Within r2SCAN+rVV10 shifted to the HSE06 gap, C12H21F2NO3S (space group P21) is found to have a principal index of refraction at λ = 589 nm with vibration direction 36° from c of 1.56, a refractive index for 589 nm light polarised parallel to the b-axis of 1.61 and a refractive index n at 12° from [100] (λ = 589 nm) of 1.62.

Within r2SCAN+rVV10, YInS2 (space group R3m) is found to have a zz component of the Y electric-field-gradient tensor in its principal axis system of 1.46 ×10²¹ V/m², an EFG asymmetry (Y) of 0.00, a zz component of the In electric-field-gradient tensor in its principal axis system of -3.52 ×10²¹ V/m², an EFG asymmetry (In) of 0.00, a modulus of the indium nuclear quadrupole coupling e²Qq/h of 65.6 MHz and a highest-frequency In NQR line of 10.9 MHz.

Within DFT (r2SCAN), Ca2La2Mg3 (space group Cmmm) is found to have an atomic volume of 34 Å³ per atom.

Within r2SCAN+rVV10, Ba3N2 (space group P-3m1) is found to have a PDOS(E_F) of barium 5d orbitals per eV per atom of Ba of 0.15 and a PDOS(E_F) of nitrogen 2p orbitals per eV per atom of N of 0.86.

Y2IrPdIn4 (space group Amm2) was studied in DFT (r2SCAN), where its N(E_F) equals 0.52 per eV per atom.

Within r2SCAN+U, SrCu3Rh4O12 (space group Im-3) is found to have an average net Bader charge per Sr atom of 1.61 e, an average net Bader charge per Cu atom of 1.22 e, an average net Bader charge per Rh atom of 1.63 e and an average net Bader charge per O atom of -0.98 e.

ZnGa6Sn (space group P-1) was studied in DFT (r2SCAN), where its shortest Zn–Ga bond length equals 2.58 Å, its shortest Ga–Ga bond length equals 2.69 Å and its shortest Ga–Sn bond length equals 2.90 Å.

Within DFT (r2SCAN), Pa2F9 (space group I-43m) is found to have a D(E_F) with spin-orbit interaction of 0.77 per eV per atom.

Within DFT (r2SCAN), CeHO (space group R-3m) is found to have a ⟨V_Bader⟩(Ce) of 19.0 Å^3, a ⟨V_Bader⟩(O) of 14.9 Å^3 and a ⟨V_Bader⟩(H) of 10.8 Å^3.

Within DFT (r2SCAN), LiErGe (space group P-62m) is found to have a shortest Li–Ge bond length of 2.66 Å and a shortest Er–Ge bond length of 2.96 Å.

CsZrPS5 (space group P-1) was studied in r2SCAN+rVV10, where its effective mass of holes at an angle of 23° to [011] equals 2.4 m_0, its effective mass of holes at an angle of 5° to [11−1] equals 3.0 m_0 and its effective mass of holes at an angle of 26° to [101] equals 5.8 m_0.

Within r2SCAN+U, MgZn2Mn3O8 (space group P1) is found to have an enthalpy of formation of -2.0 eV per atom.

PbRe2O6 (space group R-3m) was studied in hybrid DFT (HSE06), where its largest sphere-integrated Re moment magnitude equals 0.69 μ_B.

FeNi5Zn4 (space group P4/mmm) was studied in DFT (r2SCAN), where its net spin moment equals 0.4 Bohr magnetons per atom.

Cs2RbPa2O7 (space group I4/mmm) was studied in DFT (r2SCAN), where its atomic volume equals 19 Å³ per atom.

K2Eu(CO3)2 (space group R-3m) was studied in r2SCAN shifted to the HSE06 gap, where its ordinary index n_o at 589 nm (E ⊥ c) equals 1.71 and its index of refraction for c-polarized light (589 nm) equals 1.55.